Simulation summary

According to LAK on r²SCAN geometries, an In atom (with a share of the trapped electrons; neighbours O at 2.20, 2.20, 2.21 and 2.60 Å; nearest metal In at 3.06 Å; 1.67 Å from the defect) at an O vacancy (charge 0; the missing O was bonded to 2 In and 2 Zn; nearest metals In at 1.7 Å, Zn at 1.7 Å, In at 2.4 Å, Zn at 2.7 Å and Zn at 3.1 Å) in amorphous In-Ga-Zn-O (In:Ga:Zn = 5:1:6) (remark: such values missed their lab check, which had only other elements; a learned potential made the glass) has a quadrupole coupling C_Q of ¹¹⁵In of -272 MHz and a field-gradient asymmetry η of 0.60. According to LAK on r²SCAN geometries, an In atom (bonded to 6 O at 2.09 to 2.33 Å) in amorphous oxide of In and Zn in the atomic ratio 2:1 (no defects, quench #3) (remark: such values missed their lab check, which had only other elements; a learned potential made the glass) has a quadrupole coupling C_Q of ¹¹⁵In of 178 MHz.